{"compound": "ordered Hf0.5Zr0.5Ta1.5Nb0.5C3", "space_group": "Cm, #8", "system": "+1.5% strain applied along the [001] axis", "method": "r2SCAN", "density of states within about 0.4 eV of the Fermi level [states/eV per atom]": 0.289, "energy relative to the unstrained cell [meV/atom]": 3.885, "uniaxial stress, positive in tension [GPa]": 7.217}
{"compound": "palladium diselenide", "space_group": "Pa-3, #205", "system": "initial structure: pyrite", "method": "LDA", "density of states within about 0.4 eV of the Fermi level [states/eV per atom]": 0.556, "energy relative to the Pbca structure [meV/atom]": -0.060}
{"compound": "TiMn2", "space_group": "P63/mmc", "system": "+1% biaxial strain in the (0001) plane", "method": "PBE", "density of states within about 0.4 eV of the Fermi level [states/eV per atom]": 1.360, "energy relative to the unstrained cell [meV/atom]": 2.657, "mean in-plane stress, positive in tension [GPa]": 3.365}
{"compound": "Ti8Mo4CN3", "space_group": "P-3m1", "system": "at 16 GPa", "method": "r2SCAN", "density of states within about 0.4 eV of the Fermi level [states/eV per atom]": 0.768}
{"compound": "Pd2TeSe3", "space_group": "P21", "system": "+2.4% biaxial strain in the (010) plane", "method": "r2SCAN", "density of states within about 0.4 eV of the Fermi level [states/eV per atom]": 0.532}
{"compound": "ordered PtGe0.25Si0.75", "space_group": "Cmc21, #36", "system": "+0.5% isotropic strain within the (001) plane", "method": "PBE", "density of states within about 0.4 eV of the Fermi level [states/eV per atom]": 0.272, "energy relative to the unstrained cell [meV/atom]": 0.610, "mean in-plane stress, positive in tension [GPa]": 1.230}
{"compound": "VTa3S10", "space_group": "P4mm, #99", "method": "PBE", "density of states within about 0.4 eV of the Fermi level [states/eV per atom]": 0.465, "spin polarisation near the Fermi level [%]": 23.34, "largest spin moment on one atom [μB]": 0.893}
{"compound": "ReMo3S8", "space_group": "Pmm2, #25", "system": "-3% isotropic strain within the (010) plane", "method": "LDA", "density of states within about 0.4 eV of the Fermi level [states/eV per atom]": 0.223}